Relaxed structures from a DFT study of these cases:
- a 2-atom Sb cluster on Al(111)
- a single Sb adatom on Al(111)
- a 3-atom Sb cluster on Al(111)
- a 4-atom Sb cluster on Al(111)
- a 5-atom Sb cluster on Al(111)
- a 6-atom Sb cluster on Al(111)

They can include metastable forms and reference structures, such as a clean host or a free molecule. Learned potentials proposed many of the starting structures, and made any amorphous part.

A slab (Al64Sb4), relaxed in r2SCAN+rVV10 with the first 32 atoms held:
68
Lattice="11.284 0 0 5.642 9.7722 0 0 0 25.4" pbc="T T F"
Al 1.41 0.814 2
Al 4.232 0.814 2
Al 7.052 0.814 2
Al 9.874 0.814 2
Al 2.821 3.257 2
Al 5.642 3.257 2
Al 8.463 3.257 2
Al 11.284 3.257 2
Al 4.232 5.7 2
Al 7.052 5.7 2
Al 9.874 5.7 2
Al 12.694 5.7 2
Al 5.642 8.143 2
Al 8.463 8.143 2
Al 11.284 8.143 2
Al 14.105 8.143 2
Al 2.821 1.629 4.303
Al 5.642 1.629 4.303
Al 8.463 1.629 4.303
Al 11.284 1.629 4.303
Al 4.232 4.072 4.303
Al 7.052 4.072 4.303
Al 9.874 4.072 4.303
Al 12.694 4.072 4.303
Al 5.642 6.515 4.303
Al 8.463 6.515 4.303
Al 11.284 6.515 4.303
Al 14.105 6.515 4.303
Al 7.052 8.958 4.303
Al 9.874 8.958 4.303
Al 12.694 8.958 4.303
Al 15.516 8.958 4.303
Al 2.812 0.004 6.539
Al 5.641 0.005 6.547
Al 4.221 2.455 6.54
Al 8.465 0.01 6.622
Al 11.277 0.014 6.594
Al 7.051 2.436 6.613
Al 9.872 2.444 6.637
Al 5.62 4.899 6.629
Al 8.457 4.873 6.557
Al 11.274 4.878 6.574
Al 14.09 4.897 6.574
Al 7.04 7.321 6.608
Al 9.866 7.331 6.565
Al 12.693 7.346 6.566
Al 12.661 2.438 6.656
Al 15.496 7.339 6.662
Al 4.224 0.797 8.804
Al 8.516 8.119 8.831
Al 1.52 0.739 8.924
Al 6.969 0.748 8.883
Al 9.914 0.813 8.881
Al 2.809 3.239 8.883
Al 5.608 3.238 8.872
Al 8.495 3.296 8.937
Al 7.114 5.658 8.934
Al 9.891 5.714 8.875
Al 12.677 5.734 8.876
Al 11.284 8.136 8.878
Al 5.706 8.172 8.871
Al 11.275 3.313 8.994
Al 4.129 5.655 8.988
Al 14.078 8.179 8.975
Sb 5.636 6.555 11.026
Sb 11.632 1.637 11.178
Sb 7.447 2.123 11.16
Sb 14.951 9.637 11.449

A slab (Al64Sb4), relaxed in r2SCAN+rVV10 with the first 32 atoms held:
68
Lattice="11.284 0 0 5.642 9.7722 0 0 0 25.4" pbc="T T F"
Al 1.41 0.814 2
Al 4.232 0.814 2
Al 7.052 0.814 2
Al 9.874 0.814 2
Al 2.821 3.257 2
Al 5.642 3.257 2
Al 8.463 3.257 2
Al 11.284 3.257 2
Al 4.232 5.7 2
Al 7.052 5.7 2
Al 9.874 5.7 2
Al 12.694 5.7 2
Al 5.642 8.143 2
Al 8.463 8.143 2
Al 11.284 8.143 2
Al 14.105 8.143 2
Al 2.821 1.629 4.303
Al 5.642 1.629 4.303
Al 8.463 1.629 4.303
Al 11.284 1.629 4.303
Al 4.232 4.072 4.303
Al 7.052 4.072 4.303
Al 9.874 4.072 4.303
Al 12.694 4.072 4.303
Al 5.642 6.515 4.303
Al 8.463 6.515 4.303
Al 11.284 6.515 4.303
Al 14.105 6.515 4.303
Al 7.052 8.958 4.303
Al 9.874 8.958 4.303
Al 12.694 8.958 4.303
Al 15.516 8.958 4.303
Al 5.649 0.014 6.577
Al 8.45 0.014 6.573
Al 1.43 2.447 6.581
Al 4.231 2.454 6.58
Al 7.063 2.452 6.646
Al 9.862 2.457 6.58
Al 2.825 4.874 6.646
Al 5.641 4.887 6.576
Al 8.456 4.881 6.576
Al 11.304 4.89 6.574
Al 4.242 7.322 6.581
Al 7.042 7.332 6.646
Al 9.86 7.329 6.575
Al 12.701 7.317 6.574
Al 5.637 9.754 6.579
Al 8.457 9.755 6.572
Al 4.212 0.779 8.849
Al 1.399 0.797 8.862
Al 7.039 0.791 8.93
Al 9.864 0.832 8.86
Al 5.646 3.238 8.888
Al 11.305 3.256 8.861
Al 4.209 5.706 8.895
Al 7.074 5.709 8.886
Al 9.914 5.702 8.851
Al 12.683 5.724 8.927
Al 8.488 8.142 8.927
Al 11.283 8.144 8.892
Al 14.085 8.174 8.85
Al 2.834 3.148 8.981
Al 8.549 3.32 8.978
Al 5.544 8.187 8.98
Sb 7.071 2.693 11.199
Sb 3.029 4.732 11.203
Sb 6.809 7.192 11.197
Sb 5.633 4.869 12.46

A slab (Al64Sb4), relaxed in RPBE with the first 32 atoms held:
68
Lattice="11.4993 0 0 5.7497 9.9587 0 0 0 25.8846" pbc="T T F"
Al 1.437 0.83 2.038
Al 4.313 0.83 2.038
Al 7.187 0.83 2.038
Al 10.062 0.83 2.038
Al 2.875 3.319 2.038
Al 5.75 3.319 2.038
Al 8.624 3.319 2.038
Al 11.499 3.319 2.038
Al 4.313 5.809 2.038
Al 7.187 5.809 2.038
Al 10.062 5.809 2.038
Al 12.936 5.809 2.038
Al 5.75 8.298 2.038
Al 8.625 8.298 2.038
Al 11.499 8.298 2.038
Al 14.374 8.298 2.038
Al 2.875 1.66 4.385
Al 5.75 1.66 4.385
Al 8.625 1.66 4.385
Al 11.499 1.66 4.385
Al 4.313 4.15 4.385
Al 7.187 4.15 4.385
Al 10.062 4.15 4.385
Al 12.936 4.15 4.385
Al 5.75 6.639 4.385
Al 8.625 6.639 4.385
Al 11.499 6.639 4.385
Al 14.374 6.639 4.385
Al 7.187 9.129 4.385
Al 10.062 9.129 4.385
Al 12.936 9.129 4.385
Al 15.812 9.129 4.385
Al 10.065 2.487 6.65
Al 7.186 7.474 6.65
Al 4.309 2.488 6.651
Al 7.187 2.482 6.651
Al 12.937 2.505 6.737
Al 5.743 4.984 6.651
Al 8.631 4.983 6.651
Al 11.516 4.97 6.74
Al 14.357 4.97 6.741
Al 10.062 7.488 6.74
Al 12.937 7.469 6.668
Al 15.811 7.488 6.74
Al 11.483 9.949 6.741
Al 14.39 9.949 6.74
Al 8.637 9.952 6.737
Al 17.236 9.951 6.738
Al 1.437 0.83 8.941
Al 7.186 0.857 8.984
Al 5.779 3.337 8.992
Al 8.593 3.337 8.991
Al 4.335 5.796 8.983
Al 7.186 5.774 8.99
Al 10.037 5.795 8.982
Al 4.355 0.913 9.096
Al 10.019 0.911 9.095
Al 2.968 3.315 9.095
Al 11.405 3.314 9.093
Al 12.936 5.851 9.11
Al 5.799 8.221 9.095
Al 8.572 8.22 9.093
Al 11.535 8.278 9.11
Al 14.338 8.278 9.109
Sb 12.933 3.925 11.309
Sb 9.865 9.238 11.31
Sb 16.009 9.243 11.313
Sb 1.435 0.829 11.654

A slab (Al64Sb4), relaxed in PBEsol with the first 32 atoms held:
68
Lattice="11.3542 0 0 5.6771 9.833 0 0 0 25.558" pbc="T T F"
Al 1.419 0.819 2.012
Al 4.258 0.819 2.012
Al 7.096 0.819 2.012
Al 9.935 0.819 2.012
Al 2.838 3.277 2.012
Al 5.677 3.277 2.012
Al 8.516 3.277 2.012
Al 11.354 3.277 2.012
Al 4.258 5.735 2.012
Al 7.096 5.735 2.012
Al 9.935 5.735 2.012
Al 12.773 5.735 2.012
Al 5.677 8.194 2.012
Al 8.516 8.194 2.012
Al 11.354 8.194 2.012
Al 14.193 8.194 2.012
Al 2.838 1.639 4.33
Al 5.677 1.639 4.33
Al 8.516 1.639 4.33
Al 11.354 1.639 4.33
Al 4.258 4.097 4.33
Al 7.096 4.097 4.33
Al 9.935 4.097 4.33
Al 12.773 4.097 4.33
Al 5.677 6.556 4.33
Al 8.516 6.556 4.33
Al 11.354 6.556 4.33
Al 14.193 6.556 4.33
Al 7.096 9.014 4.33
Al 9.935 9.014 4.33
Al 12.773 9.014 4.33
Al 15.613 9.014 4.33
Al 4.256 2.458 6.572
Al 7.096 2.451 6.584
Al 9.936 2.457 6.571
Al 12.774 2.476 6.644
Al 5.67 4.921 6.584
Al 8.522 4.921 6.582
Al 7.095 7.377 6.571
Al 12.773 7.375 6.599
Al 8.531 9.825 6.644
Al 17.016 9.825 6.645
Al 11.369 4.912 6.661
Al 14.178 4.912 6.662
Al 9.938 7.391 6.66
Al 15.608 7.391 6.662
Al 11.342 9.823 6.663
Al 14.205 9.822 6.662
Al 1.422 0.821 8.813
Al 7.098 0.843 8.899
Al 5.707 3.295 8.899
Al 8.488 3.294 8.898
Al 4.279 5.726 8.899
Al 7.097 5.705 8.898
Al 9.915 5.725 8.896
Al 4.298 0.899 8.973
Al 9.899 0.897 8.972
Al 2.928 3.273 8.972
Al 11.267 3.271 8.97
Al 12.775 5.776 9.01
Al 5.726 8.124 8.972
Al 8.466 8.123 8.969
Al 11.389 8.175 9.009
Al 14.161 8.176 9.009
Sb 12.771 3.858 11.16
Sb 9.725 9.131 11.161
Sb 15.825 9.136 11.165
Sb 1.418 0.819 11.487

A slab (Al64Sb4), relaxed in RPBE with the first 32 atoms held:
68
Lattice="11.4993 0 0 5.7497 9.9587 0 0 0 25.8846" pbc="T T F"
Al 1.437 0.83 2.038
Al 4.313 0.83 2.038
Al 7.187 0.83 2.038
Al 10.062 0.83 2.038
Al 2.875 3.319 2.038
Al 5.75 3.319 2.038
Al 8.624 3.319 2.038
Al 11.499 3.319 2.038
Al 4.313 5.809 2.038
Al 7.187 5.809 2.038
Al 10.062 5.809 2.038
Al 12.936 5.809 2.038
Al 5.75 8.298 2.038
Al 8.625 8.298 2.038
Al 11.499 8.298 2.038
Al 14.374 8.298 2.038
Al 2.875 1.66 4.385
Al 5.75 1.66 4.385
Al 8.625 1.66 4.385
Al 11.499 1.66 4.385
Al 4.313 4.15 4.385
Al 7.187 4.15 4.385
Al 10.062 4.15 4.385
Al 12.936 4.15 4.385
Al 5.75 6.639 4.385
Al 8.625 6.639 4.385
Al 11.499 6.639 4.385
Al 14.374 6.639 4.385
Al 7.187 9.129 4.385
Al 10.062 9.129 4.385
Al 12.936 9.129 4.385
Al 15.812 9.129 4.385
Al 5.763 0.017 6.675
Al 8.609 0.016 6.673
Al 1.459 2.496 6.68
Al 4.313 2.509 6.686
Al 10.046 2.506 6.681
Al 5.749 4.98 6.693
Al 8.608 4.971 6.685
Al 11.521 4.986 6.673
Al 4.328 7.458 6.688
Al 10.042 7.472 6.675
Al 12.945 7.451 6.675
Al 5.744 9.937 6.68
Al 8.619 9.937 6.672
Al 7.194 2.504 6.78
Al 2.885 4.967 6.78
Al 7.171 7.467 6.779
Al 1.422 0.802 8.988
Al 4.301 0.79 8.97
Al 10.045 0.856 8.989
Al 11.53 3.32 8.989
Al 10.101 5.82 8.97
Al 11.498 8.299 9.018
Al 14.345 8.328 8.971
Al 7.169 0.809 9.092
Al 2.885 3.184 9.138
Al 5.745 3.3 9.064
Al 8.735 3.396 9.14
Al 4.294 5.822 9.069
Al 7.208 5.813 9.062
Al 12.926 5.835 9.09
Al 8.649 8.294 9.089
Al 5.627 8.357 9.139
Sb 7.232 2.765 11.387
Sb 3.089 4.793 11.388
Sb 6.911 7.351 11.386
Sb 5.741 4.966 12.65

A slab (Al64Sb4), relaxed in PBEsol with the first 32 atoms held:
68
Lattice="11.3542 0 0 5.6771 9.833 0 0 0 25.558" pbc="T T F"
Al 1.419 0.819 2.012
Al 4.258 0.819 2.012
Al 7.096 0.819 2.012
Al 9.935 0.819 2.012
Al 2.838 3.277 2.012
Al 5.677 3.277 2.012
Al 8.516 3.277 2.012
Al 11.354 3.277 2.012
Al 4.258 5.735 2.012
Al 7.096 5.735 2.012
Al 9.935 5.735 2.012
Al 12.773 5.735 2.012
Al 5.677 8.194 2.012
Al 8.516 8.194 2.012
Al 11.354 8.194 2.012
Al 14.193 8.194 2.012
Al 2.838 1.639 4.33
Al 5.677 1.639 4.33
Al 8.516 1.639 4.33
Al 11.354 1.639 4.33
Al 4.258 4.097 4.33
Al 7.096 4.097 4.33
Al 9.935 4.097 4.33
Al 12.773 4.097 4.33
Al 5.677 6.556 4.33
Al 8.516 6.556 4.33
Al 11.354 6.556 4.33
Al 14.193 6.556 4.33
Al 7.096 9.014 4.33
Al 9.935 9.014 4.33
Al 12.773 9.014 4.33
Al 15.613 9.014 4.33
Al 5.685 0.014 6.604
Al 8.502 0.014 6.602
Al 1.438 2.462 6.608
Al 4.257 2.47 6.606
Al 9.923 2.473 6.608
Al 5.676 4.917 6.602
Al 8.507 4.91 6.603
Al 11.374 4.922 6.603
Al 4.269 7.368 6.607
Al 9.92 7.375 6.603
Al 12.781 7.362 6.603
Al 5.671 9.815 6.607
Al 8.511 9.814 6.601
Al 7.105 2.468 6.682
Al 2.844 4.906 6.682
Al 7.085 7.376 6.681
Al 1.405 0.796 8.9
Al 4.242 0.782 8.887
Al 9.921 0.842 8.899
Al 5.669 3.262 8.928
Al 11.381 3.277 8.9
Al 7.118 5.733 8.925
Al 9.974 5.741 8.887
Al 4.246 5.75 8.934
Al 11.354 8.194 8.925
Al 14.169 8.223 8.886
Al 7.08 0.798 8.976
Al 2.849 3.157 9.011
Al 8.613 3.345 9.011
Al 12.764 5.76 8.974
Al 5.569 8.245 9.012
Al 8.54 8.19 8.973
Sb 7.117 2.725 11.217
Sb 3.058 4.754 11.219
Sb 6.84 7.238 11.215
Sb 5.669 4.902 12.43

A slab (Al64Sb5), relaxed in r2SCAN+rVV10 with the first 32 atoms held:
69
Lattice="11.284 0 0 5.642 9.7722 0 0 0 25.4" pbc="T T F"
Al 1.41 0.814 2
Al 4.232 0.814 2
Al 7.052 0.814 2
Al 9.874 0.814 2
Al 2.821 3.257 2
Al 5.642 3.257 2
Al 8.463 3.257 2
Al 11.284 3.257 2
Al 4.232 5.7 2
Al 7.052 5.7 2
Al 9.874 5.7 2
Al 12.694 5.7 2
Al 5.642 8.143 2
Al 8.463 8.143 2
Al 11.284 8.143 2
Al 14.105 8.143 2
Al 2.821 1.629 4.303
Al 5.642 1.629 4.303
Al 8.463 1.629 4.303
Al 11.284 1.629 4.303
Al 4.232 4.072 4.303
Al 7.052 4.072 4.303
Al 9.874 4.072 4.303
Al 12.694 4.072 4.303
Al 5.642 6.515 4.303
Al 8.463 6.515 4.303
Al 11.284 6.515 4.303
Al 14.105 6.515 4.303
Al 7.052 8.958 4.303
Al 9.874 8.958 4.303
Al 12.694 8.958 4.303
Al 15.516 8.958 4.303
Al 11.285 0.005 6.548
Al 9.875 2.442 6.523
Al 4.222 7.313 6.541
Al 2.818 0.018 6.562
Al 7.047 2.447 6.6
Al 4.23 2.459 6.613
Al 12.702 2.463 6.593
Al 5.639 4.882 6.63
Al 8.425 4.882 6.63
Al 11.277 4.892 6.602
Al 7.036 7.327 6.565
Al 9.847 7.341 6.552
Al 12.666 7.34 6.613
Al 14.092 9.765 6.604
Al 5.625 0.017 6.665
Al 14.089 4.866 6.655
Al 9.944 0.78 8.825
Al 9.832 5.691 8.85
Al 1.425 0.807 8.86
Al 7.132 0.807 8.889
Al 5.705 3.236 8.882
Al 8.575 3.166 8.891
Al 11.286 3.184 8.858
Al 4.242 5.717 8.9
Al 12.64 5.803 8.904
Al 5.669 8.148 8.857
Al 14.206 8.105 8.903
Al 8.422 8.175 8.867
Al 4.176 0.852 8.954
Al 2.795 3.258 8.971
Al 7.028 5.749 8.966
Al 11.139 8.148 8.952
Sb 12.709 8.891 11.017
Sb 7.452 4.077 11.16
Sb 12.275 4.33 11.152
Sb 5.267 2.057 11.41
Sb 3.833 4.607 11.418

A slab (Al64Sb5), relaxed in r2SCAN+rVV10 with the first 32 atoms held:
69
Lattice="11.284 0 0 5.642 9.7722 0 0 0 25.4" pbc="T T F"
Al 1.41 0.814 2
Al 4.232 0.814 2
Al 7.052 0.814 2
Al 9.874 0.814 2
Al 2.821 3.257 2
Al 5.642 3.257 2
Al 8.463 3.257 2
Al 11.284 3.257 2
Al 4.232 5.7 2
Al 7.052 5.7 2
Al 9.874 5.7 2
Al 12.694 5.7 2
Al 5.642 8.143 2
Al 8.463 8.143 2
Al 11.284 8.143 2
Al 14.105 8.143 2
Al 2.821 1.629 4.303
Al 5.642 1.629 4.303
Al 8.463 1.629 4.303
Al 11.284 1.629 4.303
Al 4.232 4.072 4.303
Al 7.052 4.072 4.303
Al 9.874 4.072 4.303
Al 12.694 4.072 4.303
Al 5.642 6.515 4.303
Al 8.463 6.515 4.303
Al 11.284 6.515 4.303
Al 14.105 6.515 4.303
Al 7.052 8.958 4.303
Al 9.874 8.958 4.303
Al 12.694 8.958 4.303
Al 15.516 8.958 4.303
Al 2.827 0 6.541
Al 7.057 7.333 6.536
Al 12.695 7.333 6.538
Al 5.647 0.026 6.621
Al 4.239 2.432 6.567
Al 9.874 2.445 6.565
Al 12.692 2.468 6.612
Al 5.655 4.883 6.577
Al 8.448 4.876 6.61
Al 11.291 4.884 6.628
Al 14.099 4.888 6.61
Al 4.242 7.344 6.62
Al 9.871 7.334 6.564
Al 14.123 9.767 6.614
Al 16.909 9.763 6.633
Al 7.055 2.451 6.658
Al 1.427 0.822 8.845
Al 4.246 5.693 8.803
Al 4.157 0.804 8.937
Al 7.142 0.782 8.911
Al 2.847 3.219 8.893
Al 5.609 3.252 8.876
Al 8.518 3.262 8.949
Al 11.251 3.257 8.945
Al 9.857 5.733 8.865
Al 7.064 5.752 8.883
Al 12.645 5.779 8.93
Al 5.731 8.134 8.939
Al 14.058 8.111 8.915
Al 8.467 8.156 8.861
Al 11.256 8.164 8.874
Al 9.911 0.875 8.95
Sb 5.748 1.375 11.124
Sb 12.892 4.177 11.125
Sb 15.525 8.77 11.121
Sb 6.942 4.109 11.235
Sb 4.239 5.697 11.474

A slab (Al64Sb5), relaxed in r2SCAN+rVV10 with the first 32 atoms held:
69
Lattice="11.284 0 0 5.642 9.7722 0 0 0 25.4" pbc="T T F"
Al 1.41 0.814 2
Al 4.232 0.814 2
Al 7.052 0.814 2
Al 9.874 0.814 2
Al 2.821 3.257 2
Al 5.642 3.257 2
Al 8.463 3.257 2
Al 11.284 3.257 2
Al 4.232 5.7 2
Al 7.052 5.7 2
Al 9.874 5.7 2
Al 12.694 5.7 2
Al 5.642 8.143 2
Al 8.463 8.143 2
Al 11.284 8.143 2
Al 14.105 8.143 2
Al 2.821 1.629 4.303
Al 5.642 1.629 4.303
Al 8.463 1.629 4.303
Al 11.284 1.629 4.303
Al 4.232 4.072 4.303
Al 7.052 4.072 4.303
Al 9.874 4.072 4.303
Al 12.694 4.072 4.303
Al 5.642 6.515 4.303
Al 8.463 6.515 4.303
Al 11.284 6.515 4.303
Al 14.105 6.515 4.303
Al 7.052 8.958 4.303
Al 9.874 8.958 4.303
Al 12.694 8.958 4.303
Al 15.516 8.958 4.303
Al 4.237 7.326 6.547
Al 11.285 9.764 6.543
Al 2.808 -0.001 6.589
Al 9.874 2.45 6.557
Al 12.69 2.446 6.551
Al 4.237 2.46 6.602
Al 7.074 2.452 6.574
Al 2.831 4.883 6.625
Al 5.644 4.873 6.635
Al 8.455 4.872 6.597
Al 11.287 4.896 6.609
Al 7.049 7.341 6.584
Al 9.889 7.325 6.601
Al 12.675 7.323 6.606
Al 5.652 9.766 6.618
Al 14.109 9.77 6.561
Al 4.229 0.812 8.815
Al 7.065 0.822 8.855
Al 9.863 0.811 8.859
Al 1.415 0.868 8.904
Al 2.77 3.21 8.929
Al 5.655 3.189 8.884
Al 11.257 3.241 8.853
Al 7.053 5.733 8.86
Al 9.861 5.662 8.896
Al 12.714 5.664 8.9
Al 4.214 5.775 8.927
Al 5.555 8.124 8.937
Al 8.486 8.159 8.879
Al 11.28 8.248 8.944
Al 14.059 8.151 8.856
Al 8.497 3.223 8.958
Sb 4.337 4.183 11.106
Sb 6.976 8.915 11.137
Sb 11.098 6.67 11.155
Sb 7.374 4.473 11.288
Sb 8.528 6.871 12.454

A slab (Al64Sb5), relaxed in r2SCAN+rVV10 with the first 32 atoms held:
69
Lattice="11.284 0 0 5.642 9.7722 0 0 0 25.4" pbc="T T F"
Al 1.41 0.814 2
Al 4.232 0.814 2
Al 7.052 0.814 2
Al 9.874 0.814 2
Al 2.821 3.257 2
Al 5.642 3.257 2
Al 8.463 3.257 2
Al 11.284 3.257 2
Al 4.232 5.7 2
Al 7.052 5.7 2
Al 9.874 5.7 2
Al 12.694 5.7 2
Al 5.642 8.143 2
Al 8.463 8.143 2
Al 11.284 8.143 2
Al 14.105 8.143 2
Al 2.821 1.629 4.303
Al 5.642 1.629 4.303
Al 8.463 1.629 4.303
Al 11.284 1.629 4.303
Al 4.232 4.072 4.303
Al 7.052 4.072 4.303
Al 9.874 4.072 4.303
Al 12.694 4.072 4.303
Al 5.642 6.515 4.303
Al 8.463 6.515 4.303
Al 11.284 6.515 4.303
Al 14.105 6.515 4.303
Al 7.052 8.958 4.303
Al 9.874 8.958 4.303
Al 12.694 8.958 4.303
Al 15.516 8.958 4.303
Al 4.225 2.451 6.542
Al 15.514 7.334 6.55
Al 8.451 0.009 6.634
Al 9.858 2.446 6.599
Al 7.072 2.46 6.581
Al 12.696 2.46 6.599
Al 5.646 4.894 6.561
Al 8.468 4.884 6.563
Al 11.297 4.883 6.608
Al 14.092 4.874 6.609
Al 7.051 7.343 6.624
Al 9.872 7.325 6.555
Al 12.697 7.339 6.626
Al 5.649 9.762 6.586
Al 8.456 9.761 6.588
Al 11.302 9.771 6.604
Al 4.229 0.817 8.808
Al 1.438 0.829 8.869
Al 9.9 0.797 8.861
Al 6.998 0.863 8.89
Al 2.914 3.204 8.94
Al 5.657 3.269 8.855
Al 11.246 3.264 8.907
Al 4.217 5.662 8.859
Al 7.043 5.696 8.868
Al 9.849 5.688 8.852
Al 12.669 5.744 8.902
Al 5.58 8.081 8.944
Al 8.506 8.125 8.917
Al 11.203 8.12 8.934
Al 14.156 8.097 8.932
Al 8.45 3.312 8.976
Sb 12.781 3.904 11.146
Sb 6.972 8.933 11.141
Sb 12.793 8.974 11.091
Sb 8.967 1.72 11.277
Sb 11.635 1.573 12.404

A slab (Al64Sb5), relaxed in RPBE with the first 32 atoms held:
69
Lattice="11.4993 0 0 5.7497 9.9587 0 0 0 25.8846" pbc="T T F"
Al 1.437 0.83 2.038
Al 4.313 0.83 2.038
Al 7.187 0.83 2.038
Al 10.062 0.83 2.038
Al 2.875 3.319 2.038
Al 5.75 3.319 2.038
Al 8.624 3.319 2.038
Al 11.499 3.319 2.038
Al 4.313 5.809 2.038
Al 7.187 5.809 2.038
Al 10.062 5.809 2.038
Al 12.936 5.809 2.038
Al 5.75 8.298 2.038
Al 8.625 8.298 2.038
Al 11.499 8.298 2.038
Al 14.374 8.298 2.038
Al 2.875 1.66 4.385
Al 5.75 1.66 4.385
Al 8.625 1.66 4.385
Al 11.499 1.66 4.385
Al 4.313 4.15 4.385
Al 7.187 4.15 4.385
Al 10.062 4.15 4.385
Al 12.936 4.15 4.385
Al 5.75 6.639 4.385
Al 8.625 6.639 4.385
Al 11.499 6.639 4.385
Al 14.374 6.639 4.385
Al 7.187 9.129 4.385
Al 10.062 9.129 4.385
Al 12.936 9.129 4.385
Al 15.812 9.129 4.385
Al 11.498 0.012 6.642
Al 10.066 2.495 6.623
Al 2.876 0.033 6.66
Al 4.316 2.509 6.724
Al 7.18 2.506 6.713
Al 12.953 2.525 6.708
Al 8.587 4.978 6.747
Al 11.51 4.991 6.72
Al 4.3 7.446 6.651
Al 7.172 7.47 6.664
Al 10.039 7.483 6.655
Al 12.91 7.486 6.738
Al 14.35 9.95 6.715
Al 5.737 0.023 6.793
Al 2.87 4.962 6.796
Al 5.747 4.979 6.757
Al 10.141 0.803 8.946
Al 1.457 0.833 8.986
Al 7.285 0.858 9.037
Al 8.764 3.234 9.047
Al 11.518 3.247 9.018
Al 5.814 3.313 9.048
Al 10.033 5.806 8.987
Al 5.781 8.31 8.979
Al 8.586 8.344 8.982
Al 4.265 0.884 9.119
Al 4.332 5.837 9.088
Al 7.162 5.88 9.133
Al 12.9 5.95 9.076
Al 11.342 8.312 9.115
Al 14.496 8.271 9.069
Al 2.871 3.322 9.158
Sb 12.943 9.104 11.187
Sb 7.617 4.178 11.344
Sb 12.561 4.427 11.332
Sb 5.439 2.104 11.616
Sb 3.951 4.682 11.64

A slab (Al64Sb5), relaxed in PBEsol with the first 32 atoms held:
69
Lattice="11.3542 0 0 5.6771 9.833 0 0 0 25.558" pbc="T T F"
Al 1.419 0.819 2.012
Al 4.258 0.819 2.012
Al 7.096 0.819 2.012
Al 9.935 0.819 2.012
Al 2.838 3.277 2.012
Al 5.677 3.277 2.012
Al 8.516 3.277 2.012
Al 11.354 3.277 2.012
Al 4.258 5.735 2.012
Al 7.096 5.735 2.012
Al 9.935 5.735 2.012
Al 12.773 5.735 2.012
Al 5.677 8.194 2.012
Al 8.516 8.194 2.012
Al 11.354 8.194 2.012
Al 14.193 8.194 2.012
Al 2.838 1.639 4.33
Al 5.677 1.639 4.33
Al 8.516 1.639 4.33
Al 11.354 1.639 4.33
Al 4.258 4.097 4.33
Al 7.096 4.097 4.33
Al 9.935 4.097 4.33
Al 12.773 4.097 4.33
Al 5.677 6.556 4.33
Al 8.516 6.556 4.33
Al 11.354 6.556 4.33
Al 14.193 6.556 4.33
Al 7.096 9.014 4.33
Al 9.935 9.014 4.33
Al 12.773 9.014 4.33
Al 15.613 9.014 4.33
Al 9.939 2.461 6.547
Al 2.832 0.026 6.583
Al 11.351 0.012 6.573
Al 4.258 2.474 6.643
Al 7.09 2.472 6.632
Al 12.784 2.49 6.631
Al 11.362 4.929 6.645
Al 4.249 7.361 6.566
Al 7.084 7.379 6.586
Al 9.912 7.381 6.584
Al 12.748 7.397 6.648
Al 14.173 9.827 6.633
Al 5.663 0.019 6.711
Al 2.835 4.897 6.71
Al 5.677 4.918 6.669
Al 8.486 4.918 6.667
Al 1.429 0.82 8.891
Al 7.187 0.84 8.932
Al 10.003 0.795 8.865
Al 8.643 3.19 8.925
Al 11.358 3.206 8.911
Al 5.724 3.274 8.932
Al 9.909 5.715 8.917
Al 4.287 5.79 8.948
Al 5.71 8.213 8.883
Al 8.477 8.227 8.888
Al 14.317 8.182 8.95
Al 4.195 0.841 8.992
Al 2.834 3.266 9.039
Al 7.074 5.81 9.001
Al 12.764 5.888 8.952
Al 11.201 8.191 9
Sb 12.777 8.954 11.063
Sb 7.449 4.095 11.172
Sb 12.462 4.365 11.155
Sb 5.407 1.894 11.392
Sb 3.995 4.536 11.404

A slab (Al64Sb5), relaxed in RPBE with the first 32 atoms held:
69
Lattice="11.4993 0 0 5.7497 9.9587 0 0 0 25.8846" pbc="T T F"
Al 1.437 0.83 2.038
Al 4.313 0.83 2.038
Al 7.187 0.83 2.038
Al 10.062 0.83 2.038
Al 2.875 3.319 2.038
Al 5.75 3.319 2.038
Al 8.624 3.319 2.038
Al 11.499 3.319 2.038
Al 4.313 5.809 2.038
Al 7.187 5.809 2.038
Al 10.062 5.809 2.038
Al 12.936 5.809 2.038
Al 5.75 8.298 2.038
Al 8.625 8.298 2.038
Al 11.499 8.298 2.038
Al 14.374 8.298 2.038
Al 2.875 1.66 4.385
Al 5.75 1.66 4.385
Al 8.625 1.66 4.385
Al 11.499 1.66 4.385
Al 4.313 4.15 4.385
Al 7.187 4.15 4.385
Al 10.062 4.15 4.385
Al 12.936 4.15 4.385
Al 5.75 6.639 4.385
Al 8.625 6.639 4.385
Al 11.499 6.639 4.385
Al 14.374 6.639 4.385
Al 7.187 9.129 4.385
Al 10.062 9.129 4.385
Al 12.936 9.129 4.385
Al 15.812 9.129 4.385
Al 12.927 2.492 6.645
Al 4.318 7.465 6.648
Al 11.499 9.954 6.632
Al 8.635 0.002 6.659
Al 4.32 2.513 6.714
Al 7.216 2.507 6.689
Al 10.063 2.499 6.663
Al 2.89 4.979 6.738
Al 8.61 4.967 6.73
Al 11.493 5.002 6.718
Al 7.185 7.477 6.702
Al 10.079 7.455 6.707
Al 12.911 7.462 6.718
Al 5.76 9.941 6.739
Al 8.603 9.95 6.694
Al 5.754 4.964 6.763
Al 4.31 0.825 8.932
Al 7.222 0.845 8.981
Al 10.053 0.824 8.998
Al 11.462 3.305 8.973
Al 12.958 5.75 9.037
Al 7.163 5.871 9.031
Al 8.69 8.292 9.019
Al 14.334 8.304 8.988
Al 1.441 0.87 9.058
Al 2.789 3.249 9.065
Al 5.777 3.235 9.052
Al 10.038 5.759 9.1
Al 4.295 5.894 9.082
Al 5.648 8.278 9.11
Al 11.518 8.446 9.062
Al 8.668 3.282 9.161
Sb 4.307 4.194 11.218
Sb 11.479 6.86 11.297
Sb 7.173 9.061 11.305
Sb 7.529 4.581 11.454
Sb 8.837 6.965 12.567
